Simulation summary

Compound & Space group & Functional & Remark & Mixing enthalpy with respect to Pn$\bar{3}$m SiC$_2$N$_4$ and Pn$\bar{3}$m SnC$_2$N$_4$ [meV per atom] \\
\hline
ordered Sn$_{0.5}$Si$_{0.5}$C$_2$N$_4$ & No. 215 & DFT-r2SCAN & doubtful: the cell and its end members may not have kept one structure & -0.587 \\